Within DFT (PBEsol), Al4Co6NiCu [I4/mmm] is found to have an atomic volume of 11.1 Å³/atom.
Within SevenNet-l3i5 (machine-learned potential), germanium-site tin in thortveitite-type scandium digermanate (on 1 of 6 sublattice sites) is found to have an energy of substitution of 1.05 eV.